## LiAg2 (P-3m1), Ni substituting for Ag, 1 in 18
vdW-DF-cx results
remark: doubtful: it includes the strain energy of another functional's geometry
substitution energy E_sub: 0.93 eV

## Sn2Pb3S2Se3 (Cm), Sb-on-Pb substitution (site 1 of 3), sublattice concentration 1/9
PET-MAD-S 1.6 (machine-learned potential) results
substitution energy E_sub: 1.24 eV

## Ga4TeSe2S (P3m1), Pb-on-Ga substitution (site 2 of 4), sublattice concentration 1/16
PBE+D3(BJ) results
substitution energy E_sub: 1.47 eV

## tetragonal tungsten disilicide, Cr-on-W substitution, -1.2% (001) epitaxial strain, dopant fraction 1/9
MACE-MPA-0 (machine-learned potential) results
substitution energy E_sub: 0.28 eV

## TiZrHfN3 (P3m1), As-on-N substitution (next to 3 Hf and 3 Zr), sublattice concentration 1/12
PBEsol results
remark: doubtful: it includes the strain energy of another functional's geometry
substitution energy E_sub: 5.93 eV

## AlGaAs2 (Pmn21), Zn-on-Ga substitution, sublattice concentration 1/8
PBE results
remark: doubtful
substitution energy E_sub: 0.74 eV

## ZnAg2SiO4 (Pc), Ge-on-Si substitution, sublattice concentration 1/4
PET-OMAD-S (machine-learned potential) results
substitution energy E_sub: 3.35 eV

## Al4TaTi (Amm2), Sc-on-Ta substitution, sublattice concentration 1/6
PBE results
substitution energy E_sub: -0.70 eV